DFT results

formula  symmetry  case  method  signed HSE06+SOC energy gap of the underlying bands (negative = overlap) [eV]
AgZn₂InSe₄  I4̄2m  temperature: 900, bands: hse06, doping: 19  r2SCAN's bands fitted to HSE06's (with spin-orbit coupling)  1.40
HgP₂  P6₃/mmc  -  r2SCAN's bands fitted to HSE06's (with spin-orbit coupling)  0.35
BaPbHf₂O₆  R3  temperature: 900, bands: hse06, doping: 19  r2SCAN's bands fitted to HSE06's (with spin-orbit coupling)  4.65
kesterite Cu₂ZnSiTe₄  -  temperature: 600, bands: hse06, doping: 19  r2SCAN's bands fitted to HSE06's (with spin-orbit coupling)  1.23
Ga₄GeSb₂Se  I4̄2m  temperature: 600, bands: hse06, doping: 19  r2SCAN's bands fitted to HSE06's (with spin-orbit coupling)  0.51
Si₂TeSe₂  Cc  temperature: 600, bands: hse06, doping: 19  r2SCAN's bands fitted to HSE06's (with spin-orbit coupling)  1.96
LaGaSe2  Pm  temperature: 600, bands: hse06, doping: 19  r2SCAN's bands fitted to HSE06's (with spin-orbit coupling)  0.96
Ba₄VN₄  P1̄  temperature: 600, bands: hse06, doping: 19  r2SCAN's bands fitted to HSE06's (with spin-orbit coupling)  0.42